Calculated properties

Task: estimate the LMBJ result for InGaBAs3 (space group #44).
Answer: mean electron effective mass 0.11 m_e

Task: estimate the r²SCAN result for CaSe3 (space group #41).
Answer: mean electron effective mass 0.38 m_e